First-principles data

With r2SCAN, of the electrons alone, at long wavelengths, we obtain for Li₂SiF₆ (lithium hexafluorosilicate) [P321, no. 150] a double refraction of 0.007 and a n of 1.394.

With r2SCAN, of the electrons alone, at long wavelengths, we obtain for Ba2BiCl [R-3m] a double refraction of 0.243 and a n of 2.618.